Calculated properties

## BaScCu2Ge2 (space group P-3m1)
DFT-LDA results
electronic density of states near the Fermi level (within about 0.2 eV): 0.411 states/eV per atom

## NbTaSi2C4 (space group P3m1), -1.6% uniaxial strain along [11-20]
optB88-vdW results
electronic density of states near the Fermi level (within about 0.2 eV): 0.405 states/eV per atom
energy relative to the unstrained structure: 3.366 meV atom⁻¹
uniaxial stress (tension positive): -5.337 GPa

## RaCu2Cl6 (space group Immm)
HSEsol results
remark: doubtful: it relaxed to a cell whose proportions differ from the given one's by over 8%
electronic density of states near the Fermi level (within about 0.2 eV): 0.151 states/eV per atom

## Cu3AuZn4 (space group P4/mmm)
DFT (PBEsol) results
electronic density of states near the Fermi level (within about 0.2 eV): 0.252 states/eV per atom

## ZrTiTe4 (space group P2/m), -3% [001] uniaxial strain, lateral dimensions fixed
rVV10 results
remark: doubtful
electronic density of states near the Fermi level (within about 0.2 eV): 0.383 states/eV per atom

## CdSnO2 (space group I-42d)
OFR2 results
electronic density of states near the Fermi level (within about 0.2 eV): 0.157 states/eV per atom

## Ir4In4AlB (space group C2/m)
DFT (PBEsol) results
electronic density of states near the Fermi level (within about 0.2 eV): 0.329 states/eV per atom

## PtSeTe (space group P-3m1)
DFT (r2SCAN) results
electronic density of states near the Fermi level (within about 0.2 eV): 0.358 states/eV per atom

## Sn4SiGe3 (space group R3m)
optB88-vdW results
electronic density of states near the Fermi level (within about 0.2 eV): 0.138 states/eV per atom

## Zr5Zn (space group P-62m), under +0.75% shear between [1-100] and [11-20]
r2SCAN+rVV10 results
electronic density of states near the Fermi level (within about 0.2 eV): 0.848 states/eV per atom

## BePbSb2 (space group I-42d)
HSEsol results
electronic density of states near the Fermi level (within about 0.2 eV): 0.040 states/eV per atom

## CaPdNiP2 (space group I-4m2), +1.2% strain applied along the [001] axis
DFT (PBEsol) results
electronic density of states near the Fermi level (within about 0.2 eV): 0.432 states/eV per atom
energy relative to the unstrained structure: 1.201 meV atom⁻¹
uniaxial stress (tension positive): 1.996 GPa